{"formula": "bare anatase TiO2(101)", "case": "etch step HCl(g) → Cl (on 1 Ti) + H (on 1 O) (HCl splitting its H-Cl bond, starting over Ti and O), 1.16 nm² supercell", "xc": "r²SCAN+rVV10", "Cl-H distance at the transition state (a bond that the reaction breaks) [Å]": 1.43, "lower bound on the transition state's imaginary frequency [cm-1]": 281}
{"formula": "Si(001)-(2×1):H surface, apart from the reacting sites", "case": "reaction SiCl3* + H* → SiCl2* + HCl(g) (elimination from an adsorbed fragment; the group's Cl leaves with the other site's H) at neighbouring atoms of two dimers in one row (Si-SiCl3 and Si-H), 2.36 nm² supercell", "xc": "r²SCAN+rVV10", "Cl-H distance at the transition state (a bond that the reaction forms) [Å]": 1.40, "Si-Cl distance at the transition state (a bond that the reaction breaks) [Å]": 3.05, "Si-H distance at the transition state (a bond that the reaction breaks) [Å]": 1.99, "lower bound on the transition state's imaginary frequency [cm-1]": 217}
{"formula": "stepped (0001) surface of 4H-SiC (bilayer step height), all other surface sites capped by H", "case": "reaction Cl* + H* → HCl(g) (recombinative desorption) at an atom of a step's edge and the lower terrace's nearest (C-Cl and Si-H), 2.62 nm² supercell", "xc": "r²SCAN+rVV10", "Cl-H distance at the transition state (a bond that the reaction forms) [Å]": 1.87, "Si-H distance at the transition state (a bond that the reaction breaks) [Å]": 1.58, "C-Cl distance at the transition state (a bond that the reaction breaks) [Å]": 2.97, "lower bound on the transition state's imaginary frequency [cm-1]": 694}
{"formula": "otherwise H-covered Ge0.875Sn0.125(001)-2×1, strained to the lattice of Ge (−1.9%)", "case": "reaction Cl* + H* → HCl(g) (recombinative desorption) at the two atoms of one dimer (Ge-Cl and Ge-H), 2.56 nm² cell", "xc": "r²SCAN+rVV10", "remark": "one random arrangement of the alloy", "Cl-H distance at the transition state (a bond that the reaction forms) [Å]": 1.40, "Ge-H distance at the transition state (a bond that the reaction breaks) [Å]": 2.12, "Ge-Cl distance at the transition state (a bond that the reaction breaks) [Å]": 2.69, "lower bound on the transition state's imaginary frequency [cm-1]": 102}
{"formula": "bare C54-TiSi2(001)", "case": "etch step HCl(g) → Cl (on 1 Ti) + H (on 1 Si and 1 Ti) (HCl breaking its H-Cl bond), 1.57 nm² supercell", "xc": "r²SCAN+rVV10", "remark": "the surface is metastable, as it has a lower form", "Cl-H distance at the transition state (a bond that the reaction breaks) [Å]": 1.30, "lower bound on the transition state's imaginary frequency [cm-1]": 145}
{"formula": "otherwise clean Ge(001)-2×1 at ε∥ = −1.5%", "case": "reaction Cl* + H* → HCl(g) (recombinative desorption) at the two atoms of one dimer (Ge-Cl and Ge-H), 2.48 nm² supercell", "xc": "r²SCAN+rVV10", "Cl-H distance at the transition state (a bond that the reaction forms) [Å]": 1.43, "Ge-H distance at the transition state (a bond that the reaction breaks) [Å]": 2.03, "Ge-Cl distance at the transition state (a bond that the reaction breaks) [Å]": 2.61, "lower bound on the transition state's imaginary frequency [cm-1]": 158}
{"formula": "otherwise hydrogen-covered silicon (111) surface", "case": "reaction Cl* + H* → HCl(g) (recombinative desorption) at two neighbouring top atoms (Si-Cl and Ge-H), 1.15 nm² supercell", "xc": "r²SCAN+rVV10", "remark": "the saddle may be that of another motion", "Cl-H distance at the transition state (a bond that the reaction forms) [Å]": 1.29, "Ge-H distance at the transition state (a bond that the reaction breaks) [Å]": 4.59, "Si-Cl distance at the transition state (a bond that the reaction breaks) [Å]": 2.63, "lower bound on the transition state's imaginary frequency [cm-1]": 152}
{"formula": "otherwise clean Ge(001)-2×1, with one Sn atom as the first atom's partner in its dimer", "case": "reaction Cl* + H* → HCl(g) (recombinative desorption) at neighbouring atoms of two dimers in one row (Ge-Cl and Ge-H), 2.56 nm² cell", "xc": "r²SCAN+rVV10", "Cl-H distance at the transition state (a bond that the reaction forms) [Å]": 1.45, "Ge-H distance at the transition state (a bond that the reaction breaks) [Å]": 2.03, "Ge-Cl distance at the transition state (a bond that the reaction breaks) [Å]": 2.61, "lower bound on the transition state's imaginary frequency [cm-1]": 128}